DFT results

## BaPdZnSb2 [P4/nmm]
r²SCAN+rVV10 results
N(E_F) with SOC: 0.27 per eV per atom

## monoclinic Ce₂IrRh [No. 11]
r2SCAN results
number of electrons in occupied 5d states per Ir atom: 7.9
mean energy of the filled iridium 5d states measured from the Fermi level: -2.93 eV

## SrCaMn2O6 [Pmc21]
r2SCAN results
mean Mn spin magnetic moment including the spin polarization it induces: 2.9 μ_B

## monoclinic Co₂Ga₄Sc₃ [No. 12]
r2SCAN results
number of electrons in occupied 4p states per Ga atom: 2.6
mean energy of the filled gallium 4p states measured from the Fermi level: -2.60 eV